Computed values

Formula & Space group & Case & Functional & Remark & Result \\
\hline
SrY2Si2 & P4mm, tetragonal & ε_[001] = -2%, uniaxial & SevenNet-0 (machine-learned potential) & doubtful: it relaxed to a cell whose proportions differ from the given one's by over 8% & energy relative to the unstrained cell 1.400 meV/atom; uniaxial stress, positive in tension -0.585 GPa \\
Cu2GaScSe4 & I-4, tetragonal & - & PET-OMat-S (machine-learned potential) & - & volume 23.6 Å³ per atom \\